Within HSE06 (partly with r2SCAN force constants) + T-matrix and Boltzmann transport, Cd_Si in 3C-SiC (charge state +1, 3 unpaired electrons, free-carrier scattering neglected, defect concentration 1 × 10²⁰ cm⁻³) (remark: the same calculation in r2SCAN missed its lab check on dopants that give free carriers; leaves out scattering by the defect's spin or reorientation; may not be converged in the phonon mesh; from a small supercell, whose images affect the defect strongly) is found to have a κ_lat at 300 K with the defects modeled as pure mass disorder of 220 W/(m·K).